Calculated properties

hexagonal VPd3 in #194, +1.5% biaxial strain parallel to (0001)
functional: rVV10
magnetic moment: 0.29 Bohr magnetons per atom

tetragonal BaMn2Ge2 in #139, +2% biaxial strain parallel to (001)
functional: WC
magnetic moment: 0.88 Bohr magnetons per atom